Calculated properties

Within PET-OMat-S (machine-learned potential), Bi$_3$InAg$_2$ in Amm2, #38 (under biaxial strain of +1.5% in the (001) plane) (remark: doubtful: it relaxed to a cell whose proportions differ from the given one's by over 8%) is found to have an energy relative to the unstrained structure of 3.853 meV/atom and an average of the two in-plane principal stresses (tension taken as positive) of 1.371 GPa.